Calculated properties

| Compound | Case | Theory | Remark | Result |
|---|---|---|---|---|
| model 2 of the a-SiO₂/a-InGaZnO₄ interface with a nearby O vacancy and added N | 6.6 Å into the amorphous InGaZnO4 from interface 1 | r2SCAN | one site in one model; a metastable level in HSE06; the glass itself may hold the carrier; includes a wider rearrangement of the stack; an unsure charge correction; the same calculation in HSE06 missed its lab check | defect level (+4/+3) above E_V of a-InGaZnO₄ 1.33 eV; defect level (+3/+2) above E_V of a-InGaZnO₄ 0.79 eV |
| defect complex V_O + 2 H near the heterointerface of an amorphous HfO₂ film on amorphous InGaZnO₄ | 5.7 Å into the amorphous HfO2 from interface 1 | r2SCAN | one site in one model; one charge is only metastable; the same calculation in HSE06 missed its lab check | defect level (+2/0) above E_V of a-InGaZnO₄ 2.80 eV |
| vacant O site with 2 N occupying 2 adjacent O sites, near the amorphous Al₂O₃/amorphous InGaZnO₄ interface | 2.4 Å into the amorphous InGaZnO4 from interface 1 | HSE06 | one site in one model; a metastable level; the glass itself may hold the carrier; a nearby site is lower; a lower state of another sort isn't counted; the defect moves or rebonds away from this site; includes a wider rearrangement of the stack; this method missed its lab check | defect level (+3/+2) above E_V of a-InGaZnO₄ 2.46 eV |